The (F_C–N_C) defect complex in 4H-SiC (ground-state configuration in each charge state) was studied in hybrid DFT (HSE06) (remark: it may have changed its form; a charge isn't stable at this strain; not checked against measurements), where its change in defect formation energy at -2% biaxial strain in the (001) plane for charge state -1, with the Fermi level at the VBM equals -265 meV.

Within hybrid DFT (HSE06), W on Hf's site next to a vacancy of Hf in monoclinic HfO2 (space group P21/c) (in its lowest form at each charge) (remark: it may have changed its form; not checked against measurements) is found to have a change in defect formation energy at -2% biaxial strain in the (001) plane for charge state -2, with the Fermi level at the VBM of 64 meV.

Within hybrid DFT (HSE06), the Ba_Zr defect in m-ZrO2 (ground-state configuration in each charge state) (remark: it may have changed its form; not checked against measurements) is found to have a change in defect formation energy at -2% biaxial strain in the (001) plane for charge state -2, with the Fermi level at the VBM of 783 meV.